First-principles data

formula	symmetry	system	theory	remark	formation energy [eV/atom]
CdTlAs3O6	R3	-	vdW-DF	-	-1.10
Cu2IrGa	P4/mmm	-	optB88-vdW	doubtful: it includes the strain energy of another functional's geometry	-0.14
Pt4Cu	I4/mmm	-	BEEF-vdW	-	-0.05
MgInGaHfO6	R3	-	DFT (r2SCAN)	-	-2.64
InSeS	P21/c	-	DFT (PBEsol)	-	-0.39
TiTa2N	P4/nmm	-	DFT (PBEsol)	-	-0.87
ZrV2S3Se3	P3m1	-	DFT (r2SCAN)	doubtful: it includes the strain energy of another functional's geometry	-1.16
AgCu2Pt	P-6m2	-	DFT (PBEsol)	-	-0.01
InGa6N7	R3m	-	DFT (PBEsol)	doubtful: two programs disagree under PBEsol	-0.46
Cd5MgS4Te2	P3m1	-	DFT (LDA)	doubtful: it includes the strain energy of another functional's geometry	-0.66
HfAlC2	P4/mmm	-	DFT (r2SCAN)	-	-0.18
La4SnSe2S	I4/mmm	-	rev-vdW-DF2	-	-1.77
LiYRhP	F-43m	-	PET-MAD-S 1.6 (machine-learned potential)	-	-0.84
TaRuRhGa	F-43m	-	DFT (PBEsol)	-	-0.51
HfIrCu	Cmcm	-	r2SCAN+D3(BJ)-ATM	-	-0.66
HfTeCl2	R3m	-	DFT (r2SCAN)	-	-1.08
Ca4PAsBr2	P2/m	-	r2SCAN+SOC	-	-1.85
SrPtF	R-3m	-	OFR2	doubtful: it includes the strain energy of another functional's geometry	-2.25
CaScSeS	R3m	-	DFT (r2SCAN)	-	-2.15
Mg2Cd3SeS4	Cm	-	PET-MAD-S 1.6 (machine-learned potential)	-	-1.13
HfZrB4	Pmmm	1 + 1 superlattice	MS2	doubtful: it includes the strain energy of another functional's geometry	-1.03
YTeCl	P4/nmm	-	MS2	-	-1.90
TiTaNb2	Pmmm	-	DFT (PBEsol)	-	0.03
Mg2Zn2S3Se	Cmm2	-	DFT (LDA)	-	-1.12